DFT results

r2SCAN+rVV10 run on polar orthorhombic HfO2 whose cation sites are 12.5% La and 6.25% Ti, with 3.12% of the O sites vacant to compensate, relaxed lattice parameters and positions (zero stress), one Hf26La4Ti2O62 SQS, no configurational averaging (remark: not checked against measurements; the polar phase is strongly distorted) finished: computed band-gap energy (counting any defect levels) = 3.3 eV
RPBE//rev-vdW-DF2 run on Cl12Sc7 [R-3, rhombohedral] (remark: has imaginary modes; open d shells are described poorly without a U; on a k-mesh that can miss the band edges) finished: computed band-gap energy = 0.0 eV
DD-PBE0 on r2SCAN+rVV10 geometries run on perovskite-type SrTiO3, commensurately strained (111) thin film on SrNbO3, film space group Cc (remark: not checked against measurements) finished: computed band-gap energy = 3.8 eV
HSE06 on r2SCAN+rVV10 geometries run on perovskite-type CaTiO3 co-doped on the Ti sublattice with 1 Al and 1 Ta per 8 formula units, lowest-energy configuration found, relaxed to zero stress, space group P-1 (remark: not checked against measurements) finished: computed band-gap energy = 3.9 eV
HSE06 on r2SCAN+rVV10 geometries run on vacancy-compensated Bi-doped Pca2₁ ZrO2, Bi on 6.25% of cation sites and vacancies on 1.56% of O sites, stress-free, one Zr30Bi2O63 SQS, homogeneous ferroelectric reversal along the tetragonal-mediated path finished: computed band-gap energy (at the transition state) = 3.5 eV
r2SCAN+rVV10 run on antipolar orthorhombic (Pbca) ZrO2 with Ce on 12.5% of the cation sites, with the dopants clustered on neighbouring sites, fully relaxed Zr28Ce4O64 supercell (remark: not checked against measurements) finished: computed band-gap energy (counting any defect levels) = 2.4 eV
DD-PBE0 on r2SCAN+rVV10 geometries run on (Y, Ta) co-doped rutile TiO2 with 1 Y and 1 Ta on Ti sites in 8 formula units, most stable configuration found, cell and ions fully relaxed, Cm symmetry (remark: not checked against measurements) finished: computed band-gap energy = 3.4 eV
r2SCAN+rVV10 run on sphalerite-type AlN with Mg and Zr occupying 25% and 25% of the cation sublattice, respectively, relaxed lattice parameters and positions (zero stress), one Al24Mg12Zr12N48 SQS, no configurational averaging (remark: the same calculation in HSE06 missed its lab check) finished: computed band-gap energy (counting any defect levels) = 1.9 eV
HSE06 on r2SCAN+rVV10 geometries run on vacancy-compensated Sc-doped Pca2₁ ZrO2, Sc on 6.25% of cation sites and vacancies on 1.56% of O sites, (111) film, -3% biaxial strain, one Zr30Sc2O63 SQS (remark: not checked against measurements) finished: computed band-gap energy (counting any defect levels) = 4.9 eV
HSE06 on r2SCAN+rVV10 geometries run on layered hexagonal GaN doped with 33.3 cat% In, held flat, relaxed lattice parameters and positions (zero stress), one Ga32In16N48 SQS, no configurational averaging (remark: this method missed its lab check) finished: computed band-gap energy (counting any defect levels) = 1.9 eV
HSE06 on r2SCAN+rVV10 geometries run on stack of α-In2Se3-type Ga2Se3 (fourfold side up), α-In2Se3-type Ga2Se3 (fourfold side down) and α-In2Se3-type Ga2Se3 (fourfold side up) (bottom to top) in AcBbA BcCaB CbAaC stacking, anion positions in capital letters, lowest atomic plane first (remark: not checked against measurements) finished: computed band-gap energy = 1.6 eV
HSE06 on r2SCAN+rVV10 geometries run on FE o-phase HfO2 (Pca2_1) containing substitutional Al (12.5% of cations, filling adjacent bc cation planes in turn) and compensating O vacancies (3.12% of O sites), Hf28Al4O62 cell, zero applied stress, homogeneous P reversal with polar → spacer and spacer → polar layer transformation finished: computed band-gap energy (at the transition state) = 5.8 eV